DFT results

At the rev-vdW-DF2 level, the reaction Al(hfac)(CH3)* → Al(hfac)* + CH3* on Al/Cu-terminated θ-CuAl2(101) (hfac: hexafluoroacetylacetonate) (remark: this method missed its lab check) shows an ETS − EIS, with the adsorbed reactant as initial state of 0.89 eV.
At the rev-vdW-DF2 level, the reaction Ru(CH2CHCHCH2)(PhEt)* → Ru(CH2CHCHCH)(PhEt)* + H* on Ru(10-15) precovered with 5.9 O per nm² (1.69 nm² cell, PhEt: ethylbenzene) (remark: this method missed its lab check on clean surfaces' barriers; the layer rearranges into a higher form than its reference, and a lower one may exist; the search may have missed a lower arrangement of the layer) shows an ETS − EIS, with the adsorbed reactant as initial state of 0.54 eV and a saddle-point energy with respect to the gaseous reactant of -2.41 eV.
According to optB88-vdW//rev-vdW-DF2, the reaction NiCp(NO)* → Ni(Cp)* + NO* on Ni/Si-terminated NiSi(111) precovered with 1.9 (Cp) per nm² (1.54 nm² cell) (remark: the same calculation in rev-vdW-DF2 missed its lab check on clean surfaces' barriers) has an ETS − EIS, with the adsorbed reactant as initial state of 0.41 eV and a saddle-point energy with respect to the gaseous reactant of -2.38 eV.
According to RPBE//rev-vdW-DF2, Ir(CO)2* dissociation into Ir(CO)* and CO* on Ir(100) (remark: DFT didn't follow the whole path) has an ETS − EIS, with the adsorbed reactant as initial state of 0.19 eV.
According to rev-vdW-DF2, the reaction MoO2(acac)2* → MoO2(acac)* + acac* on Mo(321) precovered with 5.4 Al per nm² (1.67 nm² cell, acac: acetylacetonate) (remark: this method missed its lab check on clean surfaces' barriers; the barrier may be too high, as the path starts above the reactants' lowest state) has an ETS − EIS, with the adsorbed reactant as initial state of 1.03 eV and a saddle-point energy with respect to the gaseous reactant of -5.05 eV.
According to rev-vdW-DF2, the decomposition of surface-bound H2 to 2 surface-bound hydrogen atoms on Rh(211) already carrying 5.6 Cl per nm² (1.07 nm² surface supercell) (remark: this method missed its lab check on clean surfaces' barriers; the top lies below the separated reactants or products) has an ETS − EIS, with the adsorbed reactant as initial state of -0.01 eV, an Ea of the reverse step, with the products adsorbed apart as the reference of 0.48 eV, a saddle-point energy with respect to the gaseous reactant of -0.28 eV and a change in apparent activation energy relative to the clean surface, both measured from the gas phase of 0.29 eV.
At the RPBE//rev-vdW-DF2 level, SiCl2I2* → SiCl2I* + I* on the Si-terminated Mo5Si3(110) surface (remark: DFT didn't follow the whole path; the reactant is unbound in this method, so this means little) shows an ETS − EIS, with the adsorbed reactant as initial state of 0.19 eV.
According to r2SCAN+rVV10//rev-vdW-DF2, AlHI* → AlI* + H* on the Al-terminated NiAl(100) surface (remark: the same calculation in rev-vdW-DF2 missed its lab check) has an ETS − EIS, with the adsorbed reactant as initial state of 0.45 eV.
According to RPBE//rev-vdW-DF2, the reaction Co(tmeda)* → Co(CH3N(CH3)CH2CHN(CH3)CH3)* + H* on Co/Si-terminated CoSi2(110) (tmeda: tetramethylethylenediamine) has an ETS − EIS, with the adsorbed reactant as initial state of 0.69 eV.
At the rev-vdW-DF2 level, the reaction RuCp2* → Ru(cyclo[CCHCHCHCH])(Cp)* + H* on Al-terminated RuAl(100) precovered with 2.5 (Cp) per nm² (1.61 nm² cell) (remark: this method missed its lab check on clean surfaces' barriers; the saddle has no imaginary mode on a rigid slab; the barrier may be too low, as DFT didn't follow the whole path; DFT didn't follow the whole path) shows an ETS − EIS, with the adsorbed reactant as initial state of 1.52 eV and a saddle-point energy with respect to the gaseous reactant of 0.88 eV.